DFT results

ScTaRuIr (F-43m, #216) by HSE06 => density of states N(E) averaged over approximately EF ± 0.4 eV 0.655 states/eV per atom
LaZnSn (P63/mmc, #194), Zr at the La position (site 1 of 2), 1 in every 12 substituted by r2SCAN => density of states N(E) averaged over approximately EF ± 0.4 eV 0.312 states/eV per atom
Ta2CoSi2 (C2/m, #12), Pt at the Co position, 1 in every 6 substituted by r2SCAN => density of states N(E) averaged over approximately EF ± 0.4 eV 0.443 states/eV per atom
Ba2Zn4Ga3Si (P-4m2), neutral Ga vacancy (4-fold site), 30-atom cell by PBEsol => density of states N(E) averaged over approximately EF ± 0.4 eV 0.437 states/eV per atom
Au2InSn3 (P-6m2, #187), neutral Au vacancy defect (next to 2 Au and 6 Sn), 36-atom supercell by WC => density of states N(E) averaged over approximately EF ± 0.4 eV 0.459 states/eV per atom
Pt2B (P63/mmc, #194), Li at the Pt position, x_Li = 25% by LDA => density of states N(E) averaged over approximately EF ± 0.4 eV 0.422 states/eV per atom
NbNi (P4/nmm) by PBEsol => density of states N(E) averaged over approximately EF ± 0.4 eV 0.722 states/eV per atom, polycrystalline shear modulus in the Voigt-Reuss-Hill approximation 46.75 GPa, Young's modulus E in the Hill approximation 130.5 GPa, c11 237.6 GPa, c12 222.0 GPa, c13 164.3 GPa [experimental value: NbNi (amorphous): Young's modulus = 132 GPa (298 K)]
TaWMoCo9 (R3m, #160), Zr at the Ta position, 1 in every 4 substituted by r2SCAN => density of states N(E) averaged over approximately EF ± 0.4 eV 0.839 states/eV per atom
cubic perovskite BaNbO3, Re at the Nb position, 1 in every 8 substituted by MS-PBEl (remark: doubtful) => density of states N(E) averaged over approximately EF ± 0.4 eV 0.244 states/eV per atom
Sr2Au3ZnGa4 (P-4m2, #115), neutral Sr vacancy defect, 40-atom supercell by TM => density of states N(E) averaged over approximately EF ± 0.4 eV 0.471 states/eV per atom
W2TiMoSi4 (Pmm2, #25) by HSE06 => density of states N(E) averaged over approximately EF ± 0.4 eV 0.352 states/eV per atom
Ta3W12Mo (C2/m) by SOGGA => density of states N(E) averaged over approximately EF ± 0.4 eV 0.408 states/eV per atom